Calculated properties

Y$_4$NiSeS$_2$ (space group P2/m)
functional: r2SCAN meta-GGA
free-carrier plasma energy without interband screening: 2.80 eV
unscreened plasma energy (minimum over polarisation directions): 2.59 eV
first (lowest) plasmon energy: 16.56 eV
solar absorptivity of the opaque material: 55 %
luminous transmittance of a 10 nm thick film: 51 %
width of the photon-energy range with hyperbolic dispersion: 0.00 eV

Zr$_4$Ta$_3$ (space group P6/mmm)
functional: r2SCAN meta-GGA
free-carrier plasma energy without interband screening: 3.61 eV
unscreened plasma energy (minimum over polarisation directions): 3.30 eV
first (lowest) plasmon energy: 18.58 eV
Q$_{LSP}$ (−ε′/ε″) at 633 nm: 0.13
solar absorptivity of the opaque material: 35 %
luminous transmittance of a 10 nm thick film: 19 %

Zr$_3$IrCu$_2$Al$_3$ (space group P-62m)
functional: r2SCAN meta-GGA
free-carrier plasma energy without interband screening: 2.92 eV
unscreened plasma energy (minimum over polarisation directions): 2.52 eV
first (lowest) plasmon energy: 16.32 eV
Q$_{LSP}$ (−ε′/ε″) at 633 nm: 0.00
solar absorptivity of the opaque material: 46 %
luminous transmittance of a 10 nm thick film: 26 %

La$_2$ZnSn (space group P4/mmm)
functional: r2SCAN meta-GGA
free-carrier plasma energy without interband screening: 2.98 eV
unscreened plasma energy (minimum over polarisation directions): 2.89 eV
first (lowest) plasmon energy: 12.11 eV
Q$_{LSP}$ (−ε′/ε″) at 633 nm: 0.18
solar absorptivity of the opaque material: 42 %
luminous transmittance of a 10 nm thick film: 26 %